First-principles data

aqueous conversion of [Bi(H2PO4)(OH)(H2O)4]⁺ (pentagonal pyramidal, singlet, ligand bound by 1 phosphoryl O, protonated at phosphoryl O ×2) to [Bi(H2PO4)(OH)(H2O)3]⁺ (square pyramidal, singlet, ligand bound by 1 phosphoryl O, protonated at phosphoryl O ×2), balanced by liquid water; ligand, in any protonation state: phosphate by ωB97M-V/SMD//B3LYP-D4 with no outer waters (remark: not checked against measurements) → ΔG⦵ at 25 °C 0.1 kJ mol⁻¹